Calculated properties

We ran r2SCAN on orthorhombic Ru2NiCeB2 (space group Cmmm) and found that its interband part of Im ε(ω) at a photon energy of 3 eV is 18 and its interband part of Im ε(ω) at a photon energy of 5 eV is 8.9.
We ran r2SCAN on tetragonal ZrSc2YO (space group P4/mmm) and found that its optical absorption per unit volume of a small spherical particle in water between 400 and 700 nm is 20 μm²/μm³ and its optical absorption per unit volume of a small spherical particle in water between 700 and 1350 nm is 6.6 μm²/μm³.